Computed values

r2SCAN run on LiCuGa2S4 [I-4] finished: density ρ = 3.67 g/cm^3, energy of cohesion = 3.82 eV atom⁻¹
r2SCAN run on tetragonal Ru₂Si₃ [P-4c2] finished: density ρ = 6.93 g/cm^3, energy relative to competing phases = 27 meV per atom, energy of cohesion = 5.91 eV atom⁻¹; vs lab value: density 6.96 g/cm³ (tetragonal, 300 K)
r2SCAN run on Ca2NiSi3 [Pmmn], (001) surface, no spin finished: E_surf = 0.53 J m⁻²
r²SCAN+rVV10 run on In₄Sr₃Se₅ [P-3m1] finished: density ρ = 5.28 g/cm^3, energy relative to competing phases = 52 meV per atom, energy of cohesion = 3.85 eV atom⁻¹